Simulation summary

Crystal  Symmetry  Method  Remark  Result
ScAgGa  P63/mmc  PET-MAD-S 1.6 (machine-learned potential)  -  lowest optical-branch frequency at the BZ center (negative for an imaginary mode) -42.33 cm⁻¹
Hf1 Mg1 Pt1 Zn1  F-43m  PET-OMAD-S (machine-learned potential)  -  lowest optical-branch frequency at the BZ center (negative for an imaginary mode) 92.64 cm⁻¹
Mg8ScPt6  R-3  PET-OMAD-S (machine-learned potential)  -  lowest optical-branch frequency at the BZ center (negative for an imaginary mode) 78.95 cm⁻¹
Pd1 Ta3  Cmmm  EAM (force field)  doubtful: it relaxed to a cell whose proportions differ from the given one's by over 8%  lowest optical-branch frequency at the BZ center (negative for an imaginary mode) 41.36 cm⁻¹
Ag5 Mg1 Sr1  I-4m2  MACE-MPA-0 (machine-learned potential)  -  lowest optical-branch frequency at the BZ center (negative for an imaginary mode) 57.19 cm⁻¹
Ga4 Mg1 Yb1  P-6m2  SevenNet-0 (machine-learned potential)  -  lowest optical-branch frequency at the BZ center (negative for an imaginary mode) 70.74 cm⁻¹
B5P2AsSb2  C2  PBEsol  -  lowest optical-branch frequency at the BZ center (negative for an imaginary mode) 162.7 cm⁻¹
MnPt2Se6  C2/m  rVV10  -  lowest optical-branch frequency at the BZ center (negative for an imaginary mode) 59.59 cm⁻¹
Fe4 Pd5  I4/mmm  PBEsol  -  lowest optical-branch frequency at the BZ center (negative for an imaginary mode) 65.67 cm⁻¹
Pb6 S5 Te1  C2/m  MACE-MPA-0 (machine-learned potential)  -  lowest optical-branch frequency at the BZ center (negative for an imaginary mode) -45.26 cm⁻¹
Bi1 In1 Mg1  F-43m  PET-OMAD-S (machine-learned potential)  -  lowest optical-branch frequency at the BZ center (negative for an imaginary mode) 60.35 cm⁻¹
Al3 Cu1 Y2  P63/mmc  PBEsol  -  lowest optical-branch frequency at the BZ center (negative for an imaginary mode) 103.6 cm⁻¹
Ge6 Ir4 Y1  I-42m  PET-OMat-S (machine-learned potential)  -  lowest optical-branch frequency at the BZ center (negative for an imaginary mode) 75.54 cm⁻¹
Ag2 Ra1 S4 Sn1  I222  PBEsol  -  lowest optical-branch frequency at the BZ center (negative for an imaginary mode) 37.15 cm⁻¹
Fe1 Ir2 Pd1  R-3m  SevenNet-l3i5 (machine-learned potential)  -  lowest optical-branch frequency at the BZ center (negative for an imaginary mode) 48.98 cm⁻¹
Pd3NiSb8  R-3  SevenNet-0 (machine-learned potential)  -  lowest optical-branch frequency at the BZ center (negative for an imaginary mode) 24.02 cm⁻¹
Co1 Rh1  P4/mmm  BEEF-vdW  -  lowest optical-branch frequency at the BZ center (negative for an imaginary mode) 157.7 cm⁻¹
Al1 Ga1 S2 Se1  Cm  PET-OMat-S+D3(BJ) (machine-learned potential)  -  lowest optical-branch frequency at the BZ center (negative for an imaginary mode) 90.59 cm⁻¹
NiAu4Cu5  P4/mmm  PBEsol  -  lowest optical-branch frequency at the BZ center (negative for an imaginary mode) 42.51 cm⁻¹
Sc4AgZn  P4/mmm  PBEsol  -  lowest optical-branch frequency at the BZ center (negative for an imaginary mode) 77.63 cm⁻¹
Ag1 Au2 Ca4 Pd1  R-3m  PET-OMat-S (machine-learned potential)  -  lowest optical-branch frequency at the BZ center (negative for an imaginary mode) 39.80 cm⁻¹
Cd1 Cl6 Sb1 Tl1  P312  PBEsol  -  lowest optical-branch frequency at the BZ center (negative for an imaginary mode) 26.74 cm⁻¹; direction-averaged optical dielectric constant 3.886; polarization-averaged long-wavelength refractive index 1.971
Na2Tl3Br5  C2/m  PBEsol  -  lowest optical-branch frequency at the BZ center (negative for an imaginary mode) 29.42 cm⁻¹
Au1 Co2 V2  P4/mbm  PBEsol  -  lowest optical-branch frequency at the BZ center (negative for an imaginary mode) 68.73 cm⁻¹
Cu1 Zn6 Zr2  P-3m1  PBEsol  -  lowest optical-branch frequency at the BZ center (negative for an imaginary mode) 89.10 cm⁻¹
Ag1 Mg1 Zn2  I-4m2  PET-OMat-S (machine-learned potential)  -  lowest optical-branch frequency at the BZ center (negative for an imaginary mode) 100.5 cm⁻¹
Ni3 Rh1  I4/mmm  SevenNet-l3i5 (machine-learned potential)  -  lowest optical-branch frequency at the BZ center (negative for an imaginary mode) 154.2 cm⁻¹
Ga1 Pd1 Y2  Fm-3m  PBEsol  -  lowest optical-branch frequency at the BZ center (negative for an imaginary mode) 41.90 cm⁻¹
Al1 Ni2 P1  P21/c  PBEsol  -  lowest optical-branch frequency at the BZ center (negative for an imaginary mode) 134.2 cm⁻¹
Ag2 Mg1 Se4 Te1  Imma  PET-OMat-S (machine-learned potential)  -  lowest optical-branch frequency at the BZ center (negative for an imaginary mode) 33.06 cm⁻¹
Pd2 Si1 Y1  P63/mmc  PBEsol  -  lowest optical-branch frequency at the BZ center (negative for an imaginary mode) 81.99 cm⁻¹
Au1 Ca3 Pd2  P4/mmm  PET-MAD-S 1.6 (machine-learned potential)  -  lowest optical-branch frequency at the BZ center (negative for an imaginary mode) 53.75 cm⁻¹